Calculated properties

At the PBEsol on r2SCAN+rVV10 geometries level, La-for-Hf substitution at the (010)-plane 180° ferroelectric domain wall in o-phase (Pca2_1) HfO₂ (tetragonal order parameter of opposite sign on the two sides, polar layers in registry, local Pbca stacking, charge q = -1, defect at (0, 0, 0) referred to the nonpolar parent cell, 106 Å² of wall per defect, wall moves by O shifting across the cation plane) (remark: not checked against measurements) shows a domain-wall motion barrier without the defect, for the same wall area of 1.488 eV.

At the LDA on r2SCAN+rVV10 geometries level, Y substituting for Hf paired with an O vacancy at the 180° domain wall on (110) in polar orthorhombic (Pca2₁) Hf₀.₅Zr₀.₅O₂ (with the tetragonal pattern reversed and the polar layers in register, cations ordered in planes that alternate along c, charge +1, defect at (0, 0, 0) and (0.25, -0.25, -0.25) of the non-polar parent's cell, 3-fold O site, one defect per 74 Å² of wall, wall moving with oxygen crossing the cation plane) (remark: not checked against measurements; depends on the cell's width) shows a domain-wall motion barrier without the defect, for the same wall area of 0.257 eV.

According to PBEsol on r2SCAN+rVV10 geometries, a vacancy of O at the 180° domain wall on (100) in polar orthorhombic (Pca21) HfO2 (with the tetragonal pattern reversed and the polar layers in register, charge +2, defect at (0.25, 0.25, 0.25) of the non-polar parent's cell, 4-fold O site, one defect per 51 Å² of wall, wall moving with oxygen crossing the cation plane) (remark: not checked against measurements) has a domain-wall motion barrier without the defect, for the same wall area of 0.103 eV.